First-principles data

HfO2 in Pca21, F on O's site next to Si on Hf's site, charge 0, spin 1/2, on the O site with 3 Hf at a mean 2.10 Å, about C1 symmetry, nucleus: O with 3 Hf at 2.06 to 2.11 Å, 3.0 Å from the atom with the most spin
functional: r2SCAN on HSE06 geometries
remark: this charge is never the stable one; the electron may be partly the host's own; in a test radical the isotropic part was over 25% off the all-electron value
¹⁷O isotropic hyperfine coupling constant: -31.7 MHz
electron–nuclear dipolar coupling constant T for ¹⁷O (A∥ = A<sub>iso</sub> + 2T): -3.85 MHz

α-cristobalite SiO2(101) with 4.9 single silanols per nm², V atom (in Cl2H2O2V; bonded to 2 O and 2 Cl, and to O of the surface) of the adsorbed product of the step O-VOCl2* + H2O → O-VCl2(OH)2* (earlier: VOCl3 binds at O-H and loses Cl as HCl), coverage 0.61 per nm²
functional: r2SCAN ΔSCF on r2SCAN+rVV10 geometries
remark: not checked against measurements; the product may have lower forms; less sure, as electrons probably drifted into a level that the hole pulls down; less sure for a transition metal in a compound
ΔBE(V 2p3/2) vs. V bonded to O and 3 Cl in VOCl<sub>3</sub>(g): -0.46 eV
final-state part of the V 2p3/2 XPS binding-energy shift relative to V bonded to O and 3 Cl in isolated VOCl<sub>3</sub>: -1.27 eV